Task: estimate the r²SCAN+rVV10 result for monoclinic InAlSe2S [Cc].
Answer: formation energy per atom -0.87 eV/atom

Q: What does PET-OMat, harmonic, on a structure that the potential relaxed and DFT didn't give for triclinic ZnSc2CrO6 [P-1]?
A: The frequency of the softest zone-centre optic mode with a machine-learning interatomic potential (negative when imaginary) is 85 cm-1, the ML-potential frequency of the top Gamma-point phonon excluding the LO shift is 713 cm-1, the lowest phonon frequency at cell-doubling wavevectors from a machine-learning potential (negative if imaginary) is 74 cm-1, the most negative phonon frequency (MLIP, 0 if no imaginary modes) is 0 cm-1, the MLIP maximum phonon frequency is 737 cm-1 and the average vibrational frequency calculated with a machine-learned force field is 346 cm-1.